First-principles data

We ran PBEsol on Zr2NbC2N (P-3m1) and found that its lowest optical phonon at the zone centre (negative if imaginary) is 144.8 cm⁻¹.
When ordered Sn0.25Si0.75C (R3m) is calculated with PET-OMAD-S (machine-learned potential), the lowest optical phonon at the zone centre (negative if imaginary) is 112.3 cm⁻¹.
We ran MACE-MPA-0 (machine-learned potential) on KTiSe2 (R3m) and found that its lowest optical phonon at the zone centre (negative if imaginary) is 94.29 cm⁻¹.
We ran PET-OMat-S (machine-learned potential) on SnSi2Ge3 (P3m1) and found that its lowest optical phonon at the zone centre (negative if imaginary) is 47.40 cm⁻¹.
When ordered WGe0.5Si1.5 (Amm2) is calculated with PBEsol, the lowest optical phonon at the zone centre (negative if imaginary) is 136.9 cm⁻¹.
When WSiC2 (P63mc) is calculated with SevenNet-l3i5 (machine-learned potential), the lowest optical phonon at the zone centre (negative if imaginary) is 55.24 cm⁻¹.
When BeHg2Zn2Te5 (R3m) is calculated with PET-MAD-S 1.6+D3(BJ) (machine-learned potential), the lowest optical phonon at the zone centre (negative if imaginary) is 18.23 cm⁻¹.
We ran PBEsol on AuAg6 (R-3) and found that its lowest optical phonon at the zone centre (negative if imaginary) is 83.96 cm⁻¹.
When Ti3CN2 (C2/m) is calculated with SevenNet-l3i5 (machine-learned potential), the lowest optical phonon at the zone centre (negative if imaginary) is 170.7 cm⁻¹.
We ran PET-MAD-S 1.6 (machine-learned potential) on Nb2W2Mo (C2/m) and found that its lowest optical phonon at the zone centre (negative if imaginary) is 106.1 cm⁻¹.
When InGaSSe (R3m) is calculated with PET-OMAD-S+D3(BJ) (machine-learned potential), the lowest optical phonon at the zone centre (negative if imaginary) is 40.85 cm⁻¹.
We ran PET-MAD-S 1.6 (machine-learned potential) on Ti4MoN5 (C2/m) and found that its lowest optical phonon at the zone centre (negative if imaginary) is -109.7 cm⁻¹.